First-principles data

We ran r2SCAN+rVV10//rev-vdW-DF2 on CH2CCHCHCHCHCC on the Al/Cu-terminated (101) facet of the θ phase of CuAl2 (remark: the same calculation in rev-vdW-DF2 missed its lab check) and found that its formation energy (against CH4(g) and H2(g)) is 11.55 eV.

When an O atom (bonded to 4 In; 2.47 Å from the defect) at an O vacancy holding one H (charge -1; as H on metal; the missing O was bonded to 3 In and 1 Ga; nearest metals Ga at 1.6 Å, In at 1.8 Å, In at 2.3 Å, In at 2.7 Å and In at 3.4 Å) in amorphous InGaZnO_x (In/Ga/Zn molar ratio 3/1/1) is calculated with HSE06 on r2SCAN geometries (remark: such values missed their lab check; a learned potential made the glass; metals trap two of the electrons, and in HSE06 such forms are almost never as stable as charge +1), the quadrupole coupling C_Q of ¹⁷O is 3.01 MHz.

When anatase TiO2 with 2 Sc for Ti and 1 W for Ti in 16 formula units (lowest arrangement found, stress-free, space group P-4m2) is calculated with r2SCAN+rVV10 (remark: not checked against measurements), the shortest lattice constant is 3.802 Å, the middle lattice constant is 3.802 Å, the longest lattice constant is 9.651 Å, the volume per formula unit is 34.87 Å³ and the largest displacement from an ideal site is 0.13 Å.

When a single H atom inserted into amorphous W36Si14N50 (single cell, highest saddle of the easiest percolating path, neighbours W 1.68, N 1.89, N 2.15 Å, no ZPE) is calculated with r2SCAN (remark: not checked against measurements; a site's energy may be too low, if the glass itself settled; for H in metallic glasses such barriers are mostly above the measured ones; a learned potential made the glass), the activation energy of diffusion is 1.98 eV.

When a Zn atom (bonded to 4 O; to 5 O without the defect; 3.22 Å from the defect) at an O vacancy holding two H (charge +2; as one H on metal and a hydroxyl; the missing O was bonded to 1 In and 2 Zn; nearest metals Zn at 1.9 Å, Zn at 2.0 Å, In at 2.2 Å, Zn at 2.7 Å and Zn at 3.1 Å) in amorphous InGaZnO_x (In/Ga/Zn molar ratio 5/1/6) is calculated with LAK on r2SCAN geometries (remark: such values missed their lab check; a learned potential made the glass), the quadrupole coupling C_Q of ⁶⁷Zn is -17.6 MHz.

When a vacancy on the Ga site near the interface of Al2O3 and As-terminated In0.5Ga0.5As (001) (5.4 Å from interface 2 on the In0.5Ga0.5As side, lower As-terminated In0.5Ga0.5As (001) abutting Al2O3, 4×As coordination) is calculated with HSE06 (remark: one site in one model; one charge is only metastable; the defect moves or rebonds away from this site; includes a wider rearrangement of the stack; this method missed its lab check; includes rebonding), the mass-weighted displacement ΔQ between the charge states (-1/-3) is 33.9 amu^½ Å.

When a titanium-on-hafnium substitution adjacent to a lanthanum-on-zirconium substitution (Ti(Hf)–La(Zr)) in hafnium zirconate (Pc) (polar orthorhombic phase, Hf and Zr in alternate (001) planes, charge 0, spin 1/2, about C1 symmetry, nucleus: Zr with 7 O at 2.03 to 2.29 Å, 2.17 Å from the atom with the most spin) is calculated with HSE06 (remark: a lower, rearranged state exists; the isotropic part is numerically unsure by about 3 MHz; the isotropic part lacks core polarization), the principal ⁹¹Zr hyperfine value (smallest in size) is 12.2 MHz, the principal ⁹¹Zr hyperfine value (middle in size) is 13.6 MHz and the principal ⁹¹Zr hyperfine value (largest in size) is 13.9 MHz.

When a beryllium-on-carbon substitution (Be(C)) in 4H-carborundum (4H polytype, charge +2, on the C site with 4 Si at 1.89 Å, atom: Si with 3 C at 1.86 to 2.10 Å and 1 Be at 2.44 Å, 1.8 Å from the defect) is calculated with r2SCAN ΔSCF (remark: such values missed their lab check; the frozen core may make Si's shifts 10 to 20% too large), the core-level Si 2p binding-energy shift (relative to the same site in the perfect crystal) is 0.59 eV, the core-level Si 2p binding-energy shift (relative to the mean over Si's sites in the perfect crystal) is 0.61 eV, the initial-state part of the Si 2p shift (relative to the same site in the perfect crystal) is 1.07 eV and the final-state (screening) part of the Si 2p shift (relative to the same site in the perfect crystal) is -0.48 eV.

We ran harmonic transition-state theory on r2SCAN+rVV10//rev-vdW-DF2 on the elementary step HCHO* + * → HCO* + H* on Rh(100) (remark: the same calculation in rev-vdW-DF2 missed its lab check on barriers) and found that its log10 of the forward rate constant in s⁻¹ (200 °C) is 12.9, its log10 of the forward rate constant in s⁻¹ (300 °C) is 12.9, its log10 of the forward rate constant in s⁻¹ (400 °C) is 13.0, its log10 of the backward rate constant in s⁻¹ (300 °C, per site at unit coverages) is 6.3 and its log10 of the reaction probability per collision from the gas (300 °C) is 0.0.

We ran ωB97X-D3(BJ) on the reactant complex of the gas-phase protolysis Ta(CH3)2(NH2)Cl2 + NH3 → Ta(CH3)(NH2)2Cl2 + CH4 (singlet) and found that its entropy at 298 K and 1 bar relative to the separated reactants is -162.2 J/(mol K) and its total Hirshfeld charge on the first reactant's atoms is -0.26 e.

We ran r2SCAN on vacancy-mediated migration of vanadium in Ti2AlC (P63/mmc) (V substituting for Al together with an Al vacancy as the initial state, whose lowest-energy solute-vacancy complex places V on an Ti site) and found that its magnetic moment of V (at the transition state) is 2.50 μB, its relaxation volume (at the transition state) is 1.3 Å³, its shortest V-Ti distance (at the transition state) is 2.86 Å and its shortest V-Al distance (at the transition state) is 3.00 Å.

We ran RPBE//rev-vdW-DF2 on the reaction AlH(CH3)2* → Al(CH3)2* + H* on Al-terminated RuAl(100) precovered with 1.9 dmbd per nm² (1.61 nm² cell, dmbd: 2,3-dimethylbutadiene) and found that its activation barrier from the adsorbed reactant is 1.31 eV and its energy of the transition state relative to the gas-phase reactant is 0.61 eV.

When polar orthorhombic (Pca21) Hf0.5Zr0.5O2 with Y on 12.5% of the cation sites and Mo on 6.25% of the cation sites (zero stress, single Hf13Zr13Y4Mo2O64 SQS, lowest-energy unconstrained switching path found, 32 f.u. reversed) is calculated with LDA (remark: not checked against measurements; the saddle is unconfirmed), the switching barrier is 23.1 meV per formula unit.

When Ir(CH2CHCH2)(CO)* → Ir(CH2CHCH2)* + CO* on Ir(100) is calculated with harmonic transition-state theory on optB88-vdW//rev-vdW-DF2 (remark: the same calculation in rev-vdW-DF2 missed its lab check on barriers), the log10 of the forward rate constant in s⁻¹ (200 °C) is 10.5, the log10 of the forward rate constant in s⁻¹ (300 °C) is 11.0, the log10 of the forward rate constant in s⁻¹ (400 °C) is 11.4 and the log10 of the backward rate constant in s⁻¹ (300 °C, per site at unit coverages) is 9.6.

When HF2⁻ attack on a Sc(OH)F(H2O)-OSc(OH)2(H2O) cluster representing Sc2O3 with Sc–O bond rupture in aqueous medium (3 added explicit waters, c(etchant) = 1 mol/L, via initial addition of the new group to the metal) is calculated with ωB97M-V/SMD//B3LYP-D4 (remark: this method missed its lab check; includes the metal's uptake of water; the metal may hold too few waters; forms with a further bridge, which can be much lower, were left out), the electronic energy of the third intermediate relative to the separated reactants (with the bond whole and a new group other than water on the metal) is -211.7 kJ/mol and the electronic energy of the fourth transition state relative to the separated reactants (Sc-O breaks) is -192.9 kJ/mol.

We ran DD-PBE0 on HSE06 geometries on a tantalum-on-hafnium substitution adjacent to a lanthanum-on-hafnium substitution (Ta(Hf)–La(Hf)) in monoclinic hafnium dioxide (P21/c) (charge -1, spin 1/2, about C1 symmetry, nucleus: Hf with 7 O at 2.04 to 2.24 Å, 3.5 Å from the atom with the most spin) and found that its net spin on the atom (in its Voronoi cell) is 0.003 electrons.